Computed values

At the transition-state theory on HSE06-D3(BJ)//r2SCAN+rVV10 level, the reaction MoO2Cl* + H2 → MoHO2* + HCl on AlN(0001) surface (3/4 ML NH₂ + 1/4 ML NH₃ atop Al) bearing N-MoO₂Cl* formed from N-H* and MoO₂Cl₂ with release of HCl (surface cell area 1.00 nm², p = 10 Pa) (remark: not checked against measurements; the polar slab has an unscreened field; the precursor's own reaction is doubtful; the reference surface relaxed to a lower form) shows an Arrhenius activation energy at 250 °C, relative to the adsorbed state of 1.45 eV, a log10 of the rate constant from the adsorbed state in s⁻¹ at 250 °C of -4.6 and a log10 of the reactive sticking coefficient at 250 °C of -17.1.